{"formula": "monoclinic Ge3SiO8", "sg": "#12", "xc": "rigid-ion Morse (force field)", "mean atomic volume [Å³/atom]": 9.1}
{"formula": "tetragonal Zn2RhCu", "sg": "#99", "xc": "r²SCAN", "mean atomic volume [Å³/atom]": 13.1}
{"formula": "tetragonal BaPt2Zn2", "sg": "#139", "case": "under 3 GPa pressure", "xc": "HSE06", "remark": "without LO-TO splitting", "highest optical phonon frequency at Γ [cm^-1]": 176}
{"formula": "monoclinic VPt2Ni2", "sg": "#12", "xc": "r²SCAN", "theoretical density [g/cm³]": 14.41, "⟨dNN⟩ [Å]": 2.567, "lattice parameter a [Å]": 8.303, "lattice parameter b [Å]": 3.690, "unit cell dimension c [Å]": 5.875, "cell angle beta (conventional cell) [°]": 134.4}